DFT results

At the HSE06 level, K3EuBi2S6 [C2/m] shows a net magnetic moment μ of 0.50 μ_B/atom.
According to HSE06, Ti<sub>6</sub>CN<sub>5</sub> [R32, rhombohedral] has a net magnetic moment μ of 0.41 μ_B/atom.
At the r2SCAN level, manganese diboride [P6<sub>3</sub>/mmc, hexagonal] (with the lattice vectors of WB<sub>2</sub>) shows a net magnetic moment μ of 0.93 μ_B/atom. When unstrained MnB2 (AlB2 type, P6/mmm) is measured, the saturation moment per atom is 0.0833 μB (bulk magnetic measurements).
At the HSE06 level, Sc<sub>2</sub>Mn<sub>3</sub>Fe [R-3m, rhombohedral] shows a net magnetic moment μ of 2.13 μ_B/atom.
According to HSE06, MnFeIn<sub>2</sub> [P4/mmm, tetragonal] (remark: doubtful: it relaxed to a cell whose proportions differ from the given one's by over 8%) has a net magnetic moment μ of 1.68 μ_B/atom.
At the MS-B86bl level, Ni4N [Pm-3m] (+2.4% biaxial strain in the (001) plane) (remark: doubtful: the cells may be in different spin or electronic states, so their differences needn't come from the stated change) shows a net magnetic moment μ of 0.33 μ_B/atom.
At the r2SCAN level, MnPd<sub>2</sub>PtO<sub>6</sub> [Cmmm, orthorhombic] (under biaxial strain of +1.5% in the (001) plane) shows a net magnetic moment μ of 0.44 μ_B/atom.
At the optPBE-vdW level, theta-MnN [I4/mmm] (+2.4% biaxial strain in the (001) plane, other dimensions held) shows a net magnetic moment μ of 0.00 μ_B/atom.
At the optPBE-vdW level, HfFe<sub>5</sub>S<sub>6</sub> [P-31m, trigonal] (remark: not the ground state) shows a net magnetic moment μ of 0.49 μ_B/atom.
According to r2SCAN, Ti<sub>2</sub>Au<sub>3</sub> [C2/m, monoclinic] has a net magnetic moment μ of 0.44 μ_B/atom.
According to WC, VNi<sub>5</sub> [P4/mmm, tetragonal] has a net magnetic moment μ of 0.35 μ_B/atom.
At the PBEsol level, MnFe<sub>2</sub>In<sub>3</sub> [Cmmm, orthorhombic] shows a net magnetic moment μ of 0.00 μ_B/atom.
At the PBEsol level, Sc<sub>3</sub>Co<sub>6</sub>Cd<sub>2</sub>In [C2/m, monoclinic] shows a net magnetic moment μ of 0.09 μ_B/atom.
At the r2SCAN level, gadolinium orthovanadate [P4/nbm, tetragonal] (-1% axial strain in the [110] direction) shows a net magnetic moment μ of 1.17 μ_B/atom.
At the HSEsol level, Cu2Sb-type MnAlGe [P4/nmm] shows a net magnetic moment μ of 1.15 μ_B/atom. Experimentally, it has a saturation moment per atom of 0.567 μB (Cu2Sb type, spontaneous moment).
At the MS0 level, Fe<sub>2</sub>PtPd [Cmmm, orthorhombic] shows a net magnetic moment μ of 1.73 μ_B/atom.